DFT results

PBEsol+DMFT run on 2H-BaNiO3, Ca-on-Ba substitution (Ca_Ba), 1-in-6 replacement finished: largest local d moment surviving at long times in the paramagnet = 0.000 μ_B, maximum instantaneous local moment of a d shell = 1.177 μ_B
r2SCAN run on ZnSe (space group No. 136), P-on-Se substitution (P_Se), 1-in-16 replacement finished: substitution energy E_sub = 2.20 eV
MACE-MPA-0+D3(BJ) (machine-learned potential) run on CdSnP2 chalcopyrite, Se-on-Sn substitution (Se_Sn), 1-in-8 replacement finished: substitution energy E_sub = 1.67 eV
LDA run on YPSe4 (space group P-1), sheet, 2 layers finished: calculated lowest direct bandgap = 1.221 eV
LAK run on Cd3HgSe2Te2 (space group No. 35), S-on-Te substitution (S_Te), 1-in-8 replacement (remark: doubtful: it includes the strain energy of another functional's geometry) finished: substitution energy E_sub = -0.47 eV
HLE16 run on GaAl4As3Sb2 (space group No. 119) finished: calculated largest energy gap near the Fermi level = 1.205 eV, calculated energy gap between occupied and unoccupied states = 1.205 eV
PBEsol run on Ca3TlN (space group Pm-3m), neutral N vacancy, 40-atom cell finished: average DOS within approximately ±0.4 eV of the Fermi level = 0.701 states/eV per atom
PBEsol run on VS(11-20) slab (space group No. 187), t_film = 9.3 Å finished: surface energy γ = 1.63 J/m2
SCAN+rVV10 run on MgYAl (space group P31m), Sn substituting for Al (next to 3 Mg and 6 Y), 1 in 9 finished: average DOS within approximately ±0.4 eV of the Fermi level = 0.392 states/eV per atom
r2SCAN run on NbIrCuAl(110) slab (space group No. 216), t_film = 6.5 Å finished: nearest-neighbor distance averaged over all atoms = 2.573 angstrom, separation of the film's two opposite outermost atomic planes = 4.650 angstrom, minimum interatomic distance = 2.510 angstrom
PBEsol run on ordered Ta0.2Nb0.8C (space group No. 166) finished: average DOS within approximately ±0.4 eV of the Fermi level = 0.351 states/eV per atom
HSE12+SOC run on In4GaAs3Sb2 (space group R3m), (11-20) surface, 4.4 Å film finished: E_vac − E_VBM = 5.51 eV
r2SCAN run on AgIn3Sb2Te2 (space group No. 115), neutral missing Sb atom (v_Sb), 32-site supercell finished: average outward relaxation of the first-neighbor shell around the defect = -0.504 angstrom, maximum host-atom displacement = 0.690 angstrom
LDA run on Zr2TaFe(110) slab (space group No. 99), t_film = 8.8 Å finished: average DOS within approximately ±0.2 eV of the Fermi level = 1.020 states/eV per atom, spin polarization P close to the Fermi level = -4.62 %, maximum atom-resolved spin moment = 0.549 μ_B
r2SCAN run on InAl5PAs5 (space group No. 156), neutral missing In atom (v_In), 48-site supercell, all Δμ = 0 relative to the elemental phases (remark: doubtful) finished: ΔEf = 3.14 eV
optB88-vdW run on CrPd6Zn (space group Pmmm) finished: average DOS within approximately ±0.4 eV of the Fermi level = 0.951 states/eV per atom, maximum atom-resolved spin moment = 3.038 μ_B